Computed values

Compound  Symmetry  System  Method  Remark  Rough share of the projected density of states at the Fermi level (on Ta) [%]  Rough share of the projected density of states at the Fermi level (on N) [%]  Rough share of the projected density of states at the Fermi level (on H) [%]
tantalum nitride (TaN)  Fm-3m  H randomly substituted for N, 2.9 defects per 100 lattice sites, i.e. 6% of the N sublattice  r2SCAN on PBEsol geometries  the perfect host distorts too  88  12  0.0